First-principles data

Task: estimate the r2SCAN+rVV10 result for ordered In$_{0.75}$Al$_{0.25}$P [P$\bar{4}$3m, cubic].
Answer: elastic shear modulus 37 GPa and elastic modulus 96 GPa

Q: What does r2SCAN give for Bi$_8$Cu$_7$S$_{15}$ [Pm, monoclinic]?
A: The formation energy is -0.29 eV/atom.

Q: What does r2SCAN give for Ba2Ta7O9S [P4/nmm]?
A: The net spin moment is 0.00 Bohr magnetons per atom.

Q: What does r2SCAN give for Ce2Ta2C3 [C2/m]?
A: The average volume per atom is 14.9 Å^3/atom.

Task: estimate the r2SCAN result for cadmium zirconate (CdZrO$_3$) [Pnma, orthorhombic].
Answer: mass per unit volume 6.61 g/cm³, energy relative to competing phases 39 meV atom⁻¹ and cohesive energy 5.77 eV/atom

Q: What does r2SCAN give for Cd$_4$Zn$_4$S$_7$ [F$\bar{4}$3m, cubic]?
A: The average volume per atom is 21.6 Å^3/atom.

Q: What does r2SCAN give for the (010) face of Bi$_2$ZrO$_5$ [Pnma, orthorhombic]?
A: The surface energy per unit area is 0.58 J/m^2.

Q: What does r2SCAN give for Ni$_9$Be$_2$Ge$_2$As$_2$ [Fmm2, orthorhombic]?
A: The incompressibility is 174 GPa.

Task: estimate the r2SCAN result for Mo$_{20}$FeSi$_{42}$ [Immm, orthorhombic] (remark: the magnetic order is undecided).
Answer: maximum magnetic moment on an individual atom 1.70 μ_B, spontaneous magnetization 0.02 T, magnitude of the spin polarisation of the Fermi-level density of states 9 % and ferromagnetic stabilization energy relative to the lowest competing magnetic order 2 meV per magnetic atom

Q: What does r2SCAN+U give for V$_7$(BO$_3$)$_8$ [P1, triclinic]?
A: The average volume per atom is 9.2 Å^3/atom.

Q: What does LDA give for the (10$\bar{1}$3) face of TiPd$_3$ [P6$_3$/mmc, hexagonal]?
A: The vacuum work function is 4.94 eV.

Q: What does the study of adsorption in HSE06 (starting from r2SCAN's structures) give for the (210) surface of ZrPdAu [Pnma]?
A: The E$_{ads}$(H) from HSE06 is -0.54 eV, the OH adsorption energy (HSE06) is -1.43 eV and the difference in adsorption energy (H minus OH) at the HSE06 level is 0.88 eV.

Q: What does r2SCAN give for CaLaSi2 [Pmmn]?
A: The formation energy is -0.71 eV/atom.

Task: estimate the r2SCAN result for Cr$_3$C$_6$Te$_4$ [P$\bar{3}$m1, trigonal].
Answer: mass per unit volume 4.81 g/cm³, energy relative to competing phases 54 meV atom⁻¹, cohesive energy 5.21 eV/atom and D(E$_F$) 0.18 per eV per atom

Q: What does band alignment in DD-RSH-CAM (as a correction to r2SCAN+rVV10) give for the (010) face of Ac$_2$GaN$_3$ [C2/c, monoclinic] (against: GaN) (remark: about 1.3 eV less on a face of like energy)?
A: The DD-RSH-CAM conduction band offset relative to GaN is 3.26 eV.

Q: What does r2SCAN give for SrPt [Fm$\bar{3}$m, cubic]?
A: The mass per unit volume is 8.22 g/cm³, the energy relative to competing phases is 215 meV atom⁻¹ and the cohesive energy is 4.42 eV/atom.